DFT results

CaPo in Fm-3m was studied in r²SCAN with spin–orbit coupling (remark: The undoped crystal's own electrons and holes change the coefficient by 10 μV/K or more up to 10¹⁸ per cm³ at 900 K, and the second set's often at heavier doping and lower temperature too. Those values hang on the gap, and on giving electrons and holes the same relaxation time. r2SCAN usually makes a gap too narrow. HSE06 gives these bands a gap of 1.21 eV), where its undoped Seebeck coefficient with scattering by density of states (600 K) equals 396 μV/K and its undoped Seebeck coefficient with scattering by density of states (900 K) equals 254 μV/K.
Rb2CoCl4 in Pnma was studied in r²SCAN+U+rVV10, where its highest phonon frequency equals 345 cm-1 and its highest longitudinal phonon frequency at gamma equals 345 cm-1.
Within DFT-r2SCAN, Sr₃UZr₂N₆ in C2/m (at 600 K) (remark: metallic, and in good metals electrons carry most of the heat; the lattice part leaves out scattering by electrons, so may be too high) is found to have a lattice thermal conductivity of 3.5 W/(m K), an isotopically pure lattice thermal conductivity of 3.5 W/(m K), a lattice thermal conductivity in 100 nm grains of 2.8 W/(m K), a lattice thermal diffusivity of 1.3 mm²/s, an isochoric heat capacity of 2.63 MJ/(m³ K) and a heat capacity weighted anharmonic linewidth percent of frequency of 5.1.
Within DFT-HSE06, Tb₂O₂S in P-3m1 is found to have an electronic permittivity of 4.60, a refractive index of 2.15, a birefringence of 0.008, a reflectance below the gap of 0.133 and an electronic polarisability of 10.8 Å³ per formula unit.
Within DFT-r2SCAN, olivine-type Mg₂SiSe₄ is found to have a highest polar longitudinal frequency of 471 cm-1.
Hole carriers in SrTi(PO₄)₂ in C2/c was studied in HSE06 with spin–orbit coupling, where its Seebeck coefficient at 300 K (doping 1e+18 per cm³) equals 751 μV/K, its Seebeck coefficient at 300 K (doping 1e+19 per cm³) equals 553 μV/K, its Seebeck coefficient at 300 K (doping 1e+20 per cm³) equals 356 μV/K and its Seebeck coefficient at 300 K (doping 1e+21 per cm³) equals 167 μV/K.
Within DFT-r2SCAN, CuGaSeS in I212121 (at 300 K) is found to have a median free path (heat carriers) of 160 nm, a median speed (heat carriers) of 2.5 km/s and a median lifetime (heat carriers) of 58 ps.
Hole carriers in cubic HgTe in F-43m was studied in r²SCAN with spin–orbit coupling (remark: The undoped crystal's own electrons and holes change the coefficient by 10 μV/K or more up to 10¹⁹ per cm³ at 300 K, up to 10¹⁹ at 600 K and up to 10²⁰ at 900 K, and the second set's often at heavier doping and lower temperature too. Those values, of which some even have their sign reversed, hang on the gap, and on giving electrons and holes the same relaxation time. r2SCAN can close a real gap. HSE06 gives these bands no gap), where its highest power factor over relaxation time (with a coefficient of at least 100 microvolt per K, 600 K) equals 12 ×10¹⁰ W/(m K² s) and its highest power factor over relaxation time (with a coefficient of at least 100 microvolt per K, 900 K) equals 25 ×10¹⁰ W/(m K² s).